DFT results

TaGe2/GaN(0001) metal-semiconductor junction by r2SCAN -> interface energy 1.96 J/m²